Calculations on Lu2GeO5 (space group C2/c, #15) with r²SCAN+U ΔSCF, scaled to measurement yield an estimated position of the lowest-energy 4f–5d absorption of trivalent cerium of 3.36 eV. With r²SCAN+U ΔSCF, scaled to measurement, we obtain for SrMg2Ga2N4 (space group C2/m, #12) an estimated position of the lowest-energy 4f–5d absorption of trivalent cerium of 2.42 eV. With r²SCAN+U ΔSCF, scaled to measurement, we obtain for SrMgP3O2N5 (space group P21/c, #14) an estimated position of the lowest-energy 4f–5d absorption of trivalent cerium of 3.76 eV. Calculations on BaSBr (space group Immm, #71) with r²SCAN+U ΔSCF, scaled to measurement yield an estimated position of the lowest-energy 4f–5d absorption of trivalent cerium of 2.79 eV.